Computed values

formula & case & method & remark & effective coordination number averaged over Ga sites & mean gallium bond length ⟨d⟩ [Å] & average Bader charge on the gallium atoms [e] & shortest interatomic distance d(Ga–Ga) [Å] & minimum Ga–oxygen vacancy separation [Å] & average change in the vectors between bonded atoms far from any dopant [Å] \\
\hline
substrate-free ZrO₂ film 6 cation layers thick, cut parallel to the (101) plane of the tetragonal P42/nmc crystal & hkl for a 3.6 × 3.6 × 5.2 Å cell, adsorbate-free, 2 Zr → Ga substitution + 1 O vacancy per 45 Å² cell, Ga in cation layer 1 from the surface & r2SCAN+rVV10 & not checked against measurements & 4.35 & 1.905 & 1.91 & 2.95 & 1.91 & 0.02 \\